DFT results

WC predicts that NaAlTe2 (I4/mcm) (-1.5% biaxial strain in the (001) plane) has an average electron effective mass of 0.28 m_0.
PBEsol gives LaCN2Cl (P21/m) (+4.5% biaxial strain in the (001) plane, other dimensions held) an average electron effective mass of 2.65 m_0.
r²SCAN gives zinc sulfide (P6₃mc) (biaxially strained by +0.8% in the (0001) plane) an average electron effective mass of 0.19 m_0. Experiment gives unstrained ZnS (phase not stated) an electron mass of 0.28 m_e (300 K).
r²SCAN predicts that Sc₂AlIn₃N₆ (C2/m) (under +2.25% shear between [100] and [010]) has an average electron effective mass of 0.23 m_0.
PBE predicts that InScN₂ (P-4m2) has an average electron effective mass of 0.27 m_0.
PBEsol gives 2H-aluminum nitride (under +1.2% shear between [0001] and [11-20]) an average electron effective mass of 0.36 m_0.
PBEsol predicts that HfGeSi4O12 (C2) (at 9 GPa) has an average electron effective mass of 0.55 m_0.
PBE gives ZrSiN2O (Cc) an average electron effective mass of 2.23 m_0.
PBEsol predicts that YScGa₂O₆ (P2₁/c) (biaxially strained by -1% in the (001) plane) has an average electron effective mass of 0.39 m_0.
GFN1-xTB (tight binding) predicts that 24R-silicon carbide (biaxially strained by +1.5% in the (0001) plane) has an average electron effective mass of 0.59 m_0. Measurements on unstrained SiC (α, P63mc) find an electron mass of 0.6 m_e (averaged effective mass).
BLYP predicts that B8 magnesium telluride (biaxially strained by -1% in the (10-10) plane) has an average electron effective mass of 0.27 m_0.
PBE+D3 predicts that Li₂CuTeS₃I (Cm) (biaxially strained by -1% in the (010) plane) has an average electron effective mass of 0.36 m_0.
PBEsol predicts that AgCuTa₂O₆ (R32) has an average electron effective mass of 0.61 m_0.
PBE gives In₄Ga₃AlN₈ (Pm) an average electron effective mass of 0.07 m_0.
PBE gives In2Ag4Cl5Br (P3m1) (+2% biaxial strain in the (10-10) plane, other dimensions held) an average electron effective mass of 0.42 m_0.
mBJ gives MgCdZn₂S₄ (P3m1) (biaxially strained by +1.5% in the (0001) plane) an average electron effective mass of 0.29 m_0.
mBJ gives Al4PAs3 (R3m) an average electron effective mass of 0.36 m_0.
PBE gives BaSrIn₂O₅ (Cc) an average electron effective mass of 0.27 m_0.
SCAN predicts that KSbS₂ (C2/c) has an average electron effective mass of 0.48 m_0.
LDA predicts that Li₂TiWF₁₂ (R-3m) (remark: doubtful) has an average electron effective mass of 6.83 m_0.
PBE+D3(BJ) gives lithium metagermanate (Cmc2₁) (ε_biax = +1% in the (010) plane, all other strains zero) an average electron effective mass of 0.53 m_0.
PBEsol predicts that KAgO (I4/mmm) has an average electron effective mass of 0.55 m_0.
PBE predicts that Mg₃Cd₃S₅Se (P3m1) has an average electron effective mass of 0.20 m_0.
PBE gives Hg₃Zn₅S₈ (Pm) (+3% uniaxial deformation along [010]) an average electron effective mass of 0.13 m_0.
LDA predicts that Pb₂AlNbO₆ (Pmm2) (remark: doubtful) has an average electron effective mass of 0.98 m_0.
LDA predicts that NiPS3 (C2/m) (+1% biaxial strain in the (001) plane) (remark: doubtful: the gap is so narrow that the bands may be inverted) has an average electron effective mass of 1.19 m_0.
GLLB-SC predicts that BiAlO₃ (R3m) has an average electron effective mass of 0.37 m_0.
PBE+D3 gives CdBiO2Cl (P21/m) (+1% uniaxial strain along [001], other dimensions held) an average electron effective mass of 0.67 m_0.
PW91 predicts that wurtzite GaP (P63mc) (+1.6% uniaxial strain along [11-20]) has an average electron effective mass of 0.18 m_0. In experiments on unstrained GaP (zincblende, F-43m), the electron mass is 0.35 m_e (X minimum).
LAK predicts that Sn₂BiTaO₆ (R-3) has an average electron effective mass of 1.06 m_0.
PBEsol gives NaCl-type sodium iodide (biaxially strained by +1% in the (111) plane) an average electron effective mass of 0.26 m_0.
r²SCAN predicts that AgBiI4 (Imma) (+4.5% shear strain between [100] and [001]) (remark: doubtful) has an average electron effective mass of 0.40 m_0.